Simulation summary

crystal	system	method	remark	result
non-crystalline In-Ga oxide of metal composition In:Ga = 2:1	O atom (bonded to 3 In and 1 Ga; 3.63 Å from the defect) at an O vacancy with one H 2.8 Å away (charge -1; as H on metal; the missing O was bonded to 2 In and 2 Ga; the metals nearest to the vacant site are In at 1.8 Å, Ga at 1.9 Å, In at 2.2 Å, Ga at 2.5 Å and Ga at 3.6 Å)	r²SCAN	not checked against measurements; a learned potential made the glass; metals trap two of the electrons, and in HSE06 such forms are almost never as stable as charge +1; includes a lasting rearrangement of the glass; without the cell's charged background, about 0.2 eV higher per unit of positive charge; with the core hole its sign may differ	initial-state O 1s core-level binding energy shift relative to the O average in the defect-free film 0.22 eV; ΔE_B(O 1s, initial state) with respect to the same site in the defect-free cell 0.14 eV
amorphous indium gallium zinc oxide with an atomic ratio of In:Ga:Zn = 1:1:4	O atom (bonded to 2 Ga and 2 Zn; 3.85 Å from the defect) at interstitial H (charge -1; as a hydroxyl; nearest metals Zn at 2.3 Å, Zn at 2.5 Å, Zn at 2.5 Å, Zn at 2.6 Å and Ga at 2.9 Å)	r²SCAN	not checked against measurements; a learned potential made the glass; it may ionize in a larger cell; metals trap two of the electrons, and in HSE06 such forms are almost never as stable as charge +1; includes a lasting rearrangement of the glass; without the cell's charged background, about 0.2 eV higher per unit of positive charge; with the core hole its sign may differ	initial-state O 1s core-level binding energy shift relative to the O average in the defect-free film 1.08 eV; ΔE_B(O 1s, initial state) with respect to the same site in the defect-free cell -0.02 eV
non-crystalline Ga-Zn oxide of metal composition Ga:Zn = 1:1	O atom (bonded to 2 Ga and 2 Zn; 2.99 Å from the defect) at interstitial H (charge +1; as a hydroxyl; nearest metals Zn at 2.2 Å, Zn at 2.5 Å, Ga at 2.7 Å, Zn at 2.7 Å and Ga at 2.8 Å)	r²SCAN	not checked against measurements; a learned potential made the glass; includes a lasting rearrangement of the glass; without the cell's charged background, about 0.2 eV higher per unit of positive charge; with the core hole its sign may differ	initial-state O 1s core-level binding energy shift relative to the O average in the defect-free film 0.58 eV; ΔE_B(O 1s, initial state) with respect to the same site in the defect-free cell 0.15 eV
amorphous indium gallium zinc oxide with an atomic ratio of In:Ga:Zn = 2:1:1	O atom (bonded to 1 In, 2 Ga and 1 Zn; 2.62 Å from the defect) at interstitial H (charge -1; as H on metal; nearest metals Ga at 1.6 Å, In at 2.6 Å, Ga at 2.7 Å, Zn at 2.7 Å and Ga at 2.8 Å)	r²SCAN	not checked against measurements; a learned potential made the glass; usually not the lowest form at this charge; without the cell's charged background, about 0.2 eV higher per unit of positive charge; with the core hole its sign may differ	initial-state O 1s core-level binding energy shift relative to the O average in the defect-free film -0.17 eV; ΔE_B(O 1s, initial state) with respect to the same site in the defect-free cell -0.31 eV
amorphous indium gallium zinc oxide with an atomic ratio of In:Ga:Zn = 2:3:1	O atom (bonded to 1 In and 2 Ga; 2.94 Å from the defect) at an O vacancy holding two H (charge +2; as one H on metal and a hydroxyl; the missing O was bonded to 1 In and 2 Ga; nearest metals Ga at 1.9 Å, In at 2.1 Å, Ga at 2.5 Å, In at 3.1 Å and Ga at 3.5 Å)	r²SCAN	not checked against measurements; a learned potential made the glass; without the cell's charged background, about 0.2 eV higher per unit of positive charge; with the core hole its sign may differ	initial-state O 1s core-level binding energy shift relative to the O average in the defect-free film 0.13 eV; ΔE_B(O 1s, initial state) with respect to the same site in the defect-free cell 0.24 eV
non-crystalline In-Ga oxide of metal composition In:Ga = 1:2	O atom (bonded to 1 In and 2 Ga; 3.84 Å from the defect) (the higher in shift of 2 such) at an O vacancy (charge +2; the missing O was bonded to 1 In and 2 Ga; nearest metals Ga at 2.0 Å, Ga at 2.1 Å, In at 2.2 Å, Ga at 3.3 Å and Ga at 3.5 Å)	r²SCAN	not checked against measurements; a learned potential made the glass; without the cell's charged background, about 0.2 eV higher per unit of positive charge; with the core hole its sign may differ	initial-state O 1s core-level binding energy shift relative to the O average in the defect-free film 0.45 eV; ΔE_B(O 1s, initial state) with respect to the same site in the defect-free cell 0.10 eV
non-crystalline Ga-Zn oxide of metal composition Ga:Zn = 2:1	O atom (neighbours Ga at 1.83 Å (which has 3 O), Zn at 1.90 Å (4 O), Zn at 1.97 Å (4 O); 1.8 Å from the defect) at an O vacancy with one H 3.5 Å away (charge -1; as H on metal; the missing O was bonded to 2 Ga and 1 Zn; the metals nearest to the vacant site are Ga at 1.3 Å, Ga at 1.8 Å, Zn at 2.1 Å, Ga at 3.2 Å and Ga at 3.5 Å)	r²SCAN	not checked against measurements; a learned potential made the glass; metals trap two of the electrons; without the cell's charged background, about 0.2 eV higher per unit of positive charge; with the core hole its sign may differ	initial-state O 1s core-level binding energy shift relative to the O average in the defect-free film -0.96 eV; ΔE_B(O 1s, initial state) with respect to the same site in the defect-free cell -0.97 eV
amorphous indium gallium zinc oxide with an atomic ratio of In:Ga:Zn = 1:1:2	O atom (bonded to 2 Ga and 1 Zn; 3.24 Å from the defect) at an O vacancy (charge 0; the missing O was bonded to 2 Ga and 1 Zn; nearest metals Ga at 1.5 Å, Ga at 1.7 Å, Zn at 2.0 Å, Zn at 3.5 Å and Ga at 3.6 Å)	r²SCAN	not checked against measurements; a learned potential made the glass; with the core hole its sign may differ	initial-state O 1s core-level binding energy shift relative to the O average in the defect-free film 0.66 eV; ΔE_B(O 1s, initial state) with respect to the same site in the defect-free cell 0.10 eV
amorphous indium gallium zinc oxide with an atomic ratio of In:Ga:Zn = 2:1:2	O atom (bonded to 1 In, 1 Ga and 2 Zn; 2.72 Å from the defect) at interstitial H (charge -1; as H on metal; nearest metals Zn at 1.7 Å, Ga at 2.0 Å, Zn at 2.0 Å, Ga at 3.1 Å and Zn at 3.2 Å)	r²SCAN	not checked against measurements; a learned potential made the glass; usually not the lowest form at this charge; without the cell's charged background, about 0.2 eV higher per unit of positive charge; with the core hole its sign may differ	initial-state O 1s core-level binding energy shift relative to the O average in the defect-free film 0.43 eV; ΔE_B(O 1s, initial state) with respect to the same site in the defect-free cell 0.05 eV
non-crystalline In-Ga oxide of metal composition In:Ga = 1:1	O atom (bonded to 1 In and 2 Ga; 3.63 Å from the defect) at interstitial H (charge -1; as H on metal; nearest metals Ga at 1.5 Å, Ga at 1.7 Å, Ga at 2.9 Å, In at 3.0 Å and In at 3.3 Å)	r²SCAN	not checked against measurements; a learned potential made the glass; usually not the lowest form at this charge; without the cell's charged background, about 0.2 eV higher per unit of positive charge; with the core hole its sign may differ	initial-state O 1s core-level binding energy shift relative to the O average in the defect-free film -0.10 eV; ΔE_B(O 1s, initial state) with respect to the same site in the defect-free cell -0.07 eV
amorphous In2O3	O atom (bonded to 4 In; 2.66 Å from the defect) at an O vacancy holding one H (charge +1; as H on metal; the missing O was bonded to 3 In; nearest metals In at 2.1 Å, In at 2.2 Å, In at 2.3 Å, In at 3.1 Å and In at 3.2 Å)	r²SCAN	not checked against measurements; a learned potential made the glass; without the cell's charged background, about 0.2 eV higher per unit of positive charge; with the core hole its sign may differ	initial-state O 1s core-level binding energy shift relative to the O average in the defect-free film 0.10 eV; ΔE_B(O 1s, initial state) with respect to the same site in the defect-free cell -0.05 eV
amorphous In-Ga-Zn oxide (In:Ga:Zn = 2:1:3)	O atom (neighbours Ga at 1.82 Å (which has 4 O), Zn at 1.99 Å (4 O), Zn at 2.04 Å (5 O), Zn at 2.23 Å (5 O)), defect-free, quenched sample 5	r²SCAN	not checked against measurements; a learned potential made the glass	initial-state O 1s core-level binding energy shift relative to the O average in the defect-free film 0.27 eV
InGaZnO₄ in a low-density amorphous state at 4.75 g/cm³	O atom (bonded to 1 Ga and 2 Zn; 3.12 Å from the defect) at two interstitial H from a split H2 (charge 0; as one H on metal and a hydroxyl; the metals nearest to either H are Zn at 1.6 Å, Ga at 2.5 Å, Zn at 2.5 Å, Ga at 3.2 Å and In at 3.7 Å)	r²SCAN	not checked against measurements; a learned potential made the glass; with the core hole its sign may differ	initial-state O 1s core-level binding energy shift relative to the O average in the defect-free film -0.24 eV; ΔE_B(O 1s, initial state) with respect to the same site in the defect-free cell -0.16 eV
non-crystalline In-Zn oxide of metal composition In:Zn = 2:1	O atom (bonded to 3 In and 1 Zn; 3.14 Å from the defect) at interstitial H (charge +1; as a hydroxyl; nearest metals Zn at 2.4 Å, In at 2.6 Å, In at 2.8 Å, In at 2.8 Å and In at 3.4 Å)	r²SCAN	not checked against measurements; a learned potential made the glass; includes a lasting rearrangement of the glass; without the cell's charged background, about 0.2 eV higher per unit of positive charge; with the core hole its sign may differ	initial-state O 1s core-level binding energy shift relative to the O average in the defect-free film 0.25 eV; ΔE_B(O 1s, initial state) with respect to the same site in the defect-free cell 0.27 eV
amorphous indium gallium zinc oxide with an atomic ratio of In:Ga:Zn = 4:1:1	O atom (bonded to 2 In and 1 Ga; 3.51 Å from the defect) at interstitial H (charge -1; as a hydroxyl; nearest metals Zn at 2.4 Å, In at 2.6 Å, In at 2.7 Å, In at 3.0 Å and In at 3.3 Å)	r²SCAN	not checked against measurements; a learned potential made the glass; metals trap two of the electrons, and in HSE06 such forms are almost never as stable as charge +1; includes a lasting rearrangement of the glass; without the cell's charged background, about 0.2 eV higher per unit of positive charge; with the core hole its sign may differ	initial-state O 1s core-level binding energy shift relative to the O average in the defect-free film -0.14 eV; ΔE_B(O 1s, initial state) with respect to the same site in the defect-free cell 0.19 eV
amorphous In-Ga-Zn oxide (In:Ga:Zn = 5:1:6)	O atom (bonded to 3 In and 1 Zn; 3.41 Å from the defect) at interstitial H (charge -1; as H on metal; nearest metals In at 1.8 Å, In at 1.9 Å, In at 2.8 Å, Ga at 3.1 Å and In at 3.5 Å)	r²SCAN	not checked against measurements; a learned potential made the glass; usually not the lowest form at this charge; includes a lasting rearrangement of the glass; without the cell's charged background, about 0.2 eV higher per unit of positive charge; with the core hole its sign may differ	initial-state O 1s core-level binding energy shift relative to the O average in the defect-free film -0.41 eV; ΔE_B(O 1s, initial state) with respect to the same site in the defect-free cell -0.15 eV